DFT results

* PdNiMg$_{2}$O$_{6}$ in #146: RPA@r2SCAN energy of mixing from MgNiO3 and MgPdO3 in the R-3 structure 7.880 meV/atom